Simulation summary

Q: What does SevenNet-0 (machine-learned potential) give for Y2C3N6 (C2/m)?
A: The K0 is 105 GPa.

Task: estimate the r2SCAN meta-GGA result for La on the Sr site (La_Sr) (next to 3 Au and 4 Cu) in Sr2AuCu (P21/m) (1 out of 16).
Answer: density of states within about 0.4 eV of the Fermi energy 0.546 states/eV per atom

Task: estimate the DFT (PBEsol) result for a neutral Ti-on-Al antisite (Ti_Al) in Ti3AlCN MAX phase (P-3m1) (48-atom simulation cell, with respect to the elemental phases).
Answer: formation energy E_f 1.09 eV

Q: What does rMS-RPBEl give for the (100) surface of ScFeSi (P4/nmm) (9.7 Å film)?
A: The theoretical VBM–CBM gap is 0.00 eV.